{"compound": "perovskite (SrTiO3)_8 containing 4 substitutional Ba at Sr positions", "system": "one quasi-random cell, (110) film at 0% biaxial strain, space group Cc, pseudocubic axes a ≤ b", "method": "DFT (LDA)", "remark": "not checked against measurements; for one orientation of the dopants", "unit-cell edge length a [Å]": 3.901, "lattice parameter b [Å]": 3.901, "unit-cell dimension c [Å]": 3.901, "formula unit volume Vfu [Å^3]": 59.38, "mean octahedron–anion–octahedron bond angle [degrees]": 175.8}
{"compound": "layered hexagonal GaN alloyed with Mg and Ti (8.33% and 8.33% of the cation sublattice, respectively), flat layers imposed", "system": "epitaxially strained to the (0001) plane of the wurtzite phase at 0% biaxial strain, single Ga40Mg4Ti4N48 SQS", "method": "DFT-PBEsol", "remark": "not checked against measurements", "unit-cell edge length a [Å]": 3.209, "cell length c [Å]": 4.915}
{"compound": "layered hexagonal AlN alloyed with Zn and Hf (16.7% and 16.7% of the cation sublattice, respectively), flat layers imposed", "system": "epitaxially strained to the (0001) plane of the wurtzite phase at -1% biaxial strain, single Al32Zn8Hf8N48 SQS", "method": "DFT-PBEsol", "remark": "not checked against measurements", "unit-cell edge length a [Å]": 3.187, "cell length c [Å]": 4.668}
{"compound": "layered hexagonal GaN alloyed with Li and Hf (12.5% and 25% of the cation sublattice, respectively), flat layers imposed", "system": "unstressed, disorder represented by a single Ga30Hf12Li6N48 quasirandom cell", "method": "DFT-PBEsol", "remark": "not checked against measurements", "unit-cell edge length a [Å]": 3.451, "cell length c [Å]": 4.573}
{"compound": "NbB2", "space_group": "P6/mmm", "method": "DFT-r2SCAN", "lattice parameter along the a axis [Å]": 3.101, "cell length c [Å]": 3.322, "experiment": "a = 3.09, c = 3.31 Å (C32)"}
{"compound": "sphalerite-type AlN with Sr and Si occupying 12.5% and 12.5% of the cation sublattice, respectively", "system": "unstressed, disorder represented by a single Al36Sr6Si6N48 quasirandom cell", "method": "r2SCAN+rVV10", "remark": "not checked against measurements", "unit-cell edge length a [Å]": 4.476}
{"compound": "(111) superlattice composed of the perovskites BaTiO3 and BaZrO3", "system": "stress-free R-3m phase, 2/2 cation-plane repeat, referred to the pseudocubic cell with a ≤ b ≤ c", "method": "DFT (LDA)", "remark": "not checked against measurements", "unit-cell edge length a [Å]": 4.043, "lattice parameter b [Å]": 4.043, "unit-cell dimension c [Å]": 4.043, "formula unit volume Vfu [Å^3]": 66.07, "mean octahedron–anion–octahedron bond angle [degrees]": 179.7, "greatest deviation of any interaxial angle from 90° [degrees]": 0.1}
{"compound": "polar orthorhombic (Pca21) HfO2 with Eu on 18.8% of the cation sites and compensating vacancies on 4.69% of the O sites", "system": "unstressed, disorder represented by a single Hf26Eu6O61 quasirandom cell", "method": "DFT-r2SCAN", "remark": "not checked against measurements; the polar phase is strongly distorted; a more distorted form of the stress-free polar phase is lower", "unit-cell edge length a [Å]": 5.251, "lattice constant b [Å]": 5.141, "cell length c [Å]": 5.169}
{"compound": "layered hexagonal (held flat) Zn0.67Mg0.33O with Ce on 4.17% of the cation sites and compensating vacancies on 4.17% of the cation sites", "system": "stress-free, one quasi-random Zn28Mg16Ce2O48 cell", "method": "DFT (LDA)", "remark": "not checked against measurements", "unit-cell edge length a [Å]": 3.427, "cell length c [Å]": 4.351}
{"compound": "Li/Hf co-doped rocksalt AlN with 12.5% Li and 25% Hf on the cation sites", "system": "unstressed, disorder represented by a single Al30Hf12Li6N48 quasirandom cell", "method": "DFT-PBEsol", "remark": "not checked against measurements", "unit-cell edge length a [Å]": 4.235}
{"compound": "Ca and Hf co-doped wurtzite Al0.67Sc0.33N (4.17% and 4.17% of cation sites, respectively)", "system": "unstressed, disorder represented by a single Al28Sc16Hf2Ca2N48 quasirandom cell", "method": "DFT-r2SCAN", "remark": "not checked against measurements", "unit-cell edge length a [Å]": 3.316, "cell length c [Å]": 5.037}
{"compound": "perovskite-phase BaTiO3 with Sc occupying 1 of the Ti sites and F occupying 1 of the O sites in 8 formula units", "system": "stress-free monoclinic Cm phase, most stable ordering found, pseudocubic frame with a ≤ b ≤ c", "method": "r2SCAN+rVV10", "remark": "not checked against measurements", "unit-cell edge length a [Å]": 4.006, "lattice parameter b [Å]": 4.006, "unit-cell dimension c [Å]": 4.069, "formula unit volume Vfu [Å^3]": 65.30, "mean octahedron–anion–octahedron bond angle [degrees]": 172.9, "greatest deviation of any interaxial angle from 90° [degrees]": 0.2}
{"compound": "layered hexagonal AlN alloyed with Ca and Ti (8.33% and 8.33% of the cation sublattice, respectively), flat layers imposed", "system": "epitaxially strained to the (0001) plane of the wurtzite phase at +2% biaxial strain, single Al40Ca4Ti4N48 SQS", "method": "r2SCAN+rVV10", "remark": "not checked against measurements", "unit-cell edge length a [Å]": 3.244, "cell length c [Å]": 4.375}
{"compound": "rock-salt BaO with 2 Mg for Ba in 16 formula units", "system": "one quasi-random cell, stress-free, space group Cm, pseudocubic axes a ≤ b ≤ c", "method": "DFT (LDA)", "remark": "not checked against measurements", "unit-cell edge length a [Å]": 5.368, "lattice parameter b [Å]": 5.368, "unit-cell dimension c [Å]": 5.392, "formula unit volume Vfu [Å^3]": 38.83, "greatest deviation of any interaxial angle from 90° [degrees]": 0.9}
{"compound": "Pca2₁ ZrO2 with Ca on 6.25% and Ta on 12.5% of the cation sites", "system": "unstressed, disorder represented by a single Zr26Ta4Ca2O64 quasirandom cell", "method": "DFT (LDA)", "remark": "not checked against measurements", "unit-cell edge length a [Å]": 5.204, "lattice constant b [Å]": 5.007, "cell length c [Å]": 5.044}
{"compound": "La-doped rocksalt ZnO with La on 8.33% of cation sites and charge-compensating cation vacancies on 4.17%", "system": "unstressed, disorder represented by a single Zn42La4O48 quasirandom cell", "method": "r2SCAN+rVV10", "remark": "not checked against measurements", "unit-cell edge length a [Å]": 4.359}